Simulation summary

r²SCAN+rVV10 gives Cr2 P1 (P-62m, #189) a total magnetic moment per atom of 0.32 Bohr magnetons per atom.